At the r²SCAN level, Zn(H₂PO₂)₂·H₂O (space group P2₁/c, monoclinic) shows an electron effective mass at 16° from the normal to the ab plane of 0.84 m_0, an effective electron mass at 16° to the a direction of 1.6 m_0 and an electron effective mass along the b axis of 4.0 m_0.